Simulation summary

We ran r²SCAN on tetragonal Cs2PdF7 (I4/mmm) and found that its average volume per atom is 18.7 Å3/atom.
We ran r²SCAN on monoclinic VPS3 (C2/m) and found that its average volume per atom is 20.3 Å3/atom.
We ran PBE+U on perovskite YCrO3 and found that its average volume per atom is 11.2 Å3/atom.
When AcCuO2 (R-3m) is calculated with r2SCAN+rVV10, the average volume per atom is 19.6 Å3/atom.
We ran r²SCAN on tetragonal Mn2Rh4PbGe (P4/nmm) and found that its average volume per atom is 14.9 Å3/atom.
We ran r2SCAN+rVV10 on 1T-ZrS2 (P-3m1) and found that its average volume per atom is 22.8 Å3/atom.
When TaRuB (Pmma) is calculated with PBE, the average volume per atom is 12.3 Å3/atom.
We ran r2SCAN+U on Pb2FeF6 (Cmce) and found that its average volume per atom is 13.9 Å3/atom.